Calculated properties

Calculations on GaInZnTe₄ (I-4, #82) with SOGGA yield a formation energy of -0.28 eV per atom.
Calculations on Au₂GeSTe₂ (P3m1, #156) (in the In₂GeSTe₂ lattice) with r²SCAN+SOC (remark: doubtful: a control may not isolate what it is meant to, or may not be quite as described) yield a density of states within about 0.2 eV of the Fermi level of 0.516 states/eV per atom.
With HSE06 hybrid DFT, we obtain for Ag₂SiSe₃ (Cmc2₁, #36) a volume of 25.1 Å³ per atom.
Calculations on ZnMoNbTi (P4mm, #99) with DFT (PBEsol) yield an elastic constant C13 of 116.9 GPa, an elastic constant C33 of 227.9 GPa, an elastic constant C44 of 44.60 GPa, a Drude plasma energy (mean over directions) of 4.355 eV, a Drude plasma energy (in the basal plane) of 4.430 eV and a Drude plasma energy (along c) of 4.202 eV.
With N12, we obtain for GaRh₂Zn (Fm-3m, #225) a density of states within about 0.2 eV of the Fermi level of 0.289 states/eV per atom and a mean Fermi velocity of 7.328 10⁵ m/s.
Calculations on Ti₂WHfC₄ (R3m, #160) (in the TaWTi₂C₄ lattice) with r2SCAN meta-GGA yield a density of states within about 0.2 eV of the Fermi level of 0.225 states/eV per atom.
With HSE06 hybrid DFT, we obtain for VW₂C₃ (Cm, #8) a formation energy of -0.17 eV per atom.
Calculations on Al₃InP₃As (Pmm2, #25) (under an applied pressure of 4.5 GPa) with HSE06 hybrid DFT yield a calculated band gap of 2.04 eV.
With DFT (PBEsol), we obtain for TeSe₂ (P4₁2₁2, #92) (remark: doubtful) a static dielectric constant of 60.9.
Calculations on Mg₃SOSe (Cc, #9) with DFT (PBEsol) yield a formation energy of -1.66 eV per atom.
Calculations on BeHg3Te4 (P-4m2) with PBEsol+D3(BJ) yield an elastic constant C44 of 22.83 GPa, a Poisson's ratio (Hill average) of 0.354, a longitudinal speed of sound in a polycrystal of 3.056 km/s, a transverse speed of sound in a polycrystal of 1.452 km/s and an elastic Debye temperature of 156.6 K.
Calculations on ordered Mg₀.₂₅Cd₀.₇₅O (P-43m, #215) with PBEsol+D3 yield a volume of 15.1 Å³ per atom.